H_i defect in amorphous In-Sn oxide, cation ratio In:Sn = 9:1 (153-atom sample no. 3) was studied in r2SCAN + transition-state theory (remark: a learned potential made the glass; not checked against measurements), where its DH/DD at 100 °C equals 2.1, its DH/DD at 200 °C equals 1.9, its DH/DD at 300 °C equals 1.7 and its DH/DD at 400 °C equals 1.6.